Formula  Symmetry  Functional  Result
InGa₂CrS₆  C2/c  r2SCAN  mean Cr spin magnetic moment including the spin polarization it induces 3 μB
HfMoCo₄  F4̄3m  r2SCAN  mean Co spin magnetic moment including the spin polarization it induces 1.86 μB